[r2SCAN+rVV10] P4O8 (space group C2/c): ε_STH − ε_VBM = 2.43 eV, self-trapping energy for holes = 0.646 eV
[r2SCAN+rVV10] LiZnCl3 (space group No. 12): density = 2.62 g/cm^3, formation energy with respect to competing phases = 50 meV/atom, crystal binding energy relative to isolated atoms = 3.11 eV atom⁻¹
[r2SCAN] ThFeCo4Si3 (space group P63/m) (remark: the magnetic order is undecided): highest magnetic moment on any atom = 2.02 Bohr magnetons, magnetic polarization J = 0.06 T, Fermi-level spin polarization magnitude = 9 %, ferromagnetic stabilization energy relative to the lowest competing magnetic order = 0.0 meV per magnetic atom
[r2SCAN] Pt2PdSi (space group Pnma), (101) surface: surface energy per unit area = 1.58 J/m2
[r2SCAN] MgHf3N4 (space group No. 166): mean atomic volume = 11.4 Å³/atom
[r2SCAN+rVV10] tetragonal BaSnF4: net magnetic moment μ = 0.00 μB per atom
[DD-RSH-CAM with spin-orbit coupling] orthorhombic Sb2Se3 (space group No. 62): calculated bandgap = 1.26 eV [observed: band gap = 1.2 eV (orthorhombic, 0 K, approximate)]
[r2SCAN] Ba3O2 (space group No. 109): heat of formation = -2.15 eV atom⁻¹
[r2SCAN+rVV10] CaC2S2O6F6 (space group No. 148): net magnetic moment μ = 0.00 μB per atom
[r2SCAN+rVV10] BaTi5O11 (space group No. 14), (11-1) surface: surface energy per unit area = 1.14 J/m2
[the study of adsorption in BEEF-vdW (on RPBE's structures)] Zr6C3O2 (space group No. 12), (10-1) surface, slab: large: σ_BEEF-vdW(ΔE_ads(H)) = 0.15 eV
[r2SCAN] FeCo6Al3 (space group No. 11): net magnetic moment μ = 1.10 μB per atom